First-principles data

Formula & Space group & Theory & Calculated band gap [eV] & measured \\
\hline
In$_{4}$GaP$_{5}$ & #119 & HSE06 hybrid DFT & 1.35 & Ga0.2In0.8P (alloy, F-43m): band gap = 1.54 eV (single crystal, 300 K, direct, absorption) \\